DFT results

compound  case  theory  remark  change in defect formation energy at -2% biaxial strain in the (001) plane for charge state -3, with the Fermi level at the VBM [meV]
4H-carborundum  beryllium–boron complex (Be_Si–B_C), in its lowest form at each charge  DFT-HSE06  the pair may not be bound; a charge isn't stable at this strain; not checked against measurements  -6